Computed values

Hf2In5Zn2Zr2 (Pm, No. 6) by SOGGA11 → electronic density of states near the Fermi level (within about 0.4 eV) 0.471 states/eV per atom, ΔH_mix relative to Zr4Zn2In5 (P2/m) and Hf4Zn2In5 (P2/m) -0.731 meV atom⁻¹
In2NiRh4Zn (P4/mmm, No. 123) by r2SCAN → electronic density of states near the Fermi level (within about 0.4 eV) 0.515 states/eV per atom, spin polarisation in the vicinity of the Fermi level -52.90 %, largest local spin magnetic moment μ_spin 1.152 μ_B
AgY5 (P4/mmm, No. 123), (110)-oriented surface, 10.0 Å thin film by WC (remark: doubtful: it includes the strain energy of another functional's geometry) → E_surf 0.98 J m-2
SZn (Cm, No. 8) by r2SCAN → cell length a 6.596 Å, b 3.807 Å, unit-cell edge length c 15.75 Å
CoPdHf3Si4 (Cm) by PET-OMat-S (machine-learned potential) → formation energy -0.73 eV per atom
InGaBi2 (I-42d), (110) surface, 9.2 Å film by LDA (remark: doubtful: it includes the strain energy of another functional's geometry) → E_surf 0.46 J m-2
MoTaW4 (P2_1/m, No. 11), Ti atom occupying a Ta lattice site (Ti_Ta), 1 in every 4 substituted by PBEsol → substitution energy E_sub -0.14 eV
ordered In0.875Ga0.125P0.5As0.5 (R3m, No. 160), neutral missing P atom (V_P) (site 1 of 4), 48-atom simulation cell by vdW-DF (remark: doubtful: the moment doesn't fit the electron count, so bands are partly filled on this k-mesh) → calculated HOMO-LUMO gap 0.000 eV
ordered AgSe0.5S1.5 (Cc, No. 9) by PET-MAD-S 1.6 (machine-learned potential) → bulk modulus 31 GPa
chi-C2Fe5 by r2SCAN → electronic density of states near the Fermi level (within about 0.4 eV) 0.560 states/eV per atom, spin polarisation in the vicinity of the Fermi level -43.07 %, largest local spin magnetic moment μ_spin 2.546 μ_B
ordered AgGa0.5Al0.5O2 (I-4, No. 82), neutral H in an interstitial position (H_i), 32-atom cell, μi = μi(pure element) by HSE06 (remark: doubtful: it includes the strain energy of another functional's geometry) → formation enthalpy 0.78 eV
Hf4AlP (I422) by r2SCAN → volume 18.8 A^3/atom